Computed values

ωB97X-D3(BJ) predicts that the saddle point for the gas-phase TiF4 + SiCl4 → TiClF3 + SiCl3F ligand-exchange reaction (singlet path) has an unsigned imaginary frequency νi of 73 cm-1 and a net charge of the first reactant fragment from Hirshfeld population analysis of -0.02 e.
ωB97X-D3(BJ) gives the transition state for gas-phase addition of BCl3 to MoOF4 to form Mo(BCl2O)ClF4 (singlet path, step 1 of 2) an unsigned imaginary frequency νi of 237 cm-1 and a net charge of the first reactant fragment from Hirshfeld population analysis of -0.02 e.